DFT results

AlIn2P2As (#119) by PET-OMAD-S (machine-learned potential) -> polycrystalline shear modulus in the Voigt-Reuss-Hill approximation 30.61 GPa, Hill Young's modulus E_H 79.60 GPa, elastic modulus C11 115.4 GPa, elastic modulus C12 31.54 GPa, elastic modulus C13 52.72 GPa, elastic modulus C33 92.29 GPa
CuAu-ordered CuInTe2, pressure: 2 GPa by DFT (PBEsol) -> polycrystalline shear modulus in the Voigt-Reuss-Hill approximation 20.05 GPa, Hill Young's modulus E_H 54.17 GPa, elastic modulus C11 93.27 GPa, elastic modulus C12 35.33 GPa, elastic modulus C13 52.43 GPa, elastic modulus C33 78.48 GPa; vs expt.: CuInTe2 (chalcopyrite, I-42d) at ambient pressure: Young's modulus 64 GPa (ultrasound)
Al3PAs2 (#156) by MACE-MPA-0 (machine-learned potential) -> polycrystalline shear modulus in the Voigt-Reuss-Hill approximation 37.59 GPa, Hill Young's modulus E_H 98.77 GPa, elastic modulus C11 147.1 GPa, elastic modulus C12 63.33 GPa, elastic modulus C13 54.33 GPa, elastic modulus C33 157.1 GPa
wurtzite AlP (#186) by MACE-MPA-0 (machine-learned potential) -> polycrystalline shear modulus in the Voigt-Reuss-Hill approximation 43.05 GPa, Hill Young's modulus E_H 111.7 GPa, elastic modulus C11 152.6 GPa, elastic modulus C12 69.24 GPa, elastic modulus C13 50.71 GPa, elastic modulus C33 180.5 GPa
CuAu-ordered In0.5Ga0.5Sb by r²SCAN+D3(BJ) -> polycrystalline shear modulus in the Voigt-Reuss-Hill approximation 27.20 GPa, Hill Young's modulus E_H 68.90 GPa, ΔE relative to P3m1 -17.81 meV atom⁻¹, Poisson's ratio (Hill) 0.266, calculated Vickers hardness (empirical relation) 4.107 GPa, aggregate compressional wave velocity V_P 3.888 km s⁻¹
YGa5N6 (#8) by MACE-MPA-0 (machine-learned potential) -> polycrystalline shear modulus in the Voigt-Reuss-Hill approximation 48.52 GPa, Hill Young's modulus E_H 129.7 GPa, Poisson's ratio (Hill) 0.336, aggregate compressional wave velocity V_P 5.851 km s⁻¹, aggregate shear-wave velocity V_S 2.906 km s⁻¹, Debye temperature (elastic) 417.7 K
CdO (F-43m) by r2SCAN meta-GGA -> polycrystalline shear modulus in the Voigt-Reuss-Hill approximation 15.63 GPa, Hill Young's modulus E_H 44.72 GPa, ΔE relative to the B1 phase 93.92 meV atom⁻¹, Poisson's ratio (Hill) 0.431, aggregate compressional wave velocity V_P 4.463 km s⁻¹, aggregate shear-wave velocity V_S 1.556 km s⁻¹
HfSnS3Se (P3m1) by rVV10 -> polycrystalline shear modulus in the Voigt-Reuss-Hill approximation 20.63 GPa, Hill Young's modulus E_H 52.11 GPa, elastic modulus C11 118.7 GPa, elastic modulus C12 29.32 GPa, elastic modulus C13 12.55 GPa